Calculations on the S-W pair (SO–WHf) in monoclinic hafnium dioxide (charge +1, spin 1/2, on the O site with 4 Hf at a mean 2.20 Å, about C1 symmetry, nucleus: O with 1 W at 1.95 Å and 2 Hf at 2.10 Å, 1.95 Å from the atom with the most spin) with r²SCAN on HSE06 geometries (remark: the sign means little, as η is near 1) yield a ¹⁷O C_Q of -1.94 MHz.
With r²SCAN on HSE06 geometries, we obtain for the Ca-Si pair (CaY–SiY) in C-type yttrium(III) oxide (charge -1, spin 1/2, on the Y site with 6 O at a mean 2.28 Å and the Y site with 6 O at a mean 2.28 Å, about C1 symmetry, nucleus: O with 4 Y at 2.22 to 2.37 Å, 2.37 Å from the atom with the most spin) (remark: this charge is never the stable one) a ¹⁷O C_Q of -0.98 MHz and a net spin within the atom's Voronoi cell of 0.059 electrons.
Calculations on the La-vacancy pair (LaHf–VO) in ordered Hf0.5Zr0.5O2 in Pc (polar orthorhombic phase, Hf and Zr in alternate (001) planes, charge 0, spin 1/2, on the O site with 2 Hf and 1 Zr at a mean 2.11 Å, about C1 symmetry, nucleus: O with 2 Hf at 2.03 to 2.24 Å and 1 Zr at 2.15 Å, 4.02 Å from the atom with the most spin) with r²SCAN on HSE06 geometries yield a ¹⁷O C_Q of 1.53 MHz and a net spin within the atom's Voronoi cell of 0.034 electrons.
With r²SCAN on HSE06 geometries, we obtain for the Mg-Zr pair (MgAl–ZrAl) in α-aluminium oxide (charge -1, spin 1/2, about C1 symmetry, nucleus: O with 2 Al at 1.78 to 1.89 Å, 1 Mg at 1.98 Å and 1 Zr at 2.15 Å, 2.15 Å from the atom with the most spin) a ¹⁷O C_Q of 1.89 MHz and a net spin within the atom's Voronoi cell of 0.039 electrons.
Calculations on an Ag-on-Ge substitution (AgGe) in rutile germanium oxide (charge -1, spin 1, about D2h symmetry, nucleus: O with 3 Ge at 1.87 to 1.90 Å, 4.46 Å from the atom with the most spin, mean of 8 alike) with r²SCAN on HSE06 geometries yield a ¹⁷O C_Q of 7.88 MHz and a net spin within the atom's Voronoi cell of 0.008 electrons.
With r²SCAN on HSE06 geometries, we obtain for the C-Ga pair (CO–GaZr) in monoclinic zirconium oxide (charge +2, spin 1/2, on the O site with 3 Zr at a mean 2.09 Å, about C1 symmetry, nucleus: O with 1 C at 1.34 Å and 2 Zr at 2.10 to 2.40 Å, 1.34 Å from the atom with the most spin) a ¹⁷O C_Q of -7.26 MHz and a net spin within the atom's Voronoi cell of 0.105 electrons.
Calculations on S on O's site in β-Ga2O3 in C2/m (charge +1, spin 1/2, on the O site with 3 Ga at a mean 1.91 Å, about C1 symmetry, nucleus: O with 3 Ga at 1.87 to 2.06 Å, 2.54 Å from the atom with the most spin) with r²SCAN on HSE06 geometries (remark: this charge is never the stable one) yield a ¹⁷O C_Q of 3.67 MHz and a net spin within the atom's Voronoi cell of 0.260 electrons.
Calculations on the P-P pair (PSi–PSi) in zircon (ZrSiO4) (charge +1, spin 1/2, about Cs symmetry, nucleus: O with 1 Si at 1.61 Å and 2 Zr at 2.19 to 2.21 Å, 2.21 Å from the atom with the most spin, mean of 2 alike) with DD-PBE0 on HSE06 geometries (remark: this charge is never the stable one; the sign means little, as η is near 1) yield a ¹⁷O C_Q of 2.91 MHz.
With r²SCAN on HSE06 geometries, we obtain for Ga on Si's site next to S on O's site in alpha-quartz SiO2 in P3221 (charge +2, spin 1/2, about C1 symmetry, nucleus: O with 2 Si at 1.59 to 1.63 Å, 3.85 Å from the atom with the most spin) a ¹⁷O C_Q of -5.44 MHz and a net spin within the atom's Voronoi cell of 0.004 electrons.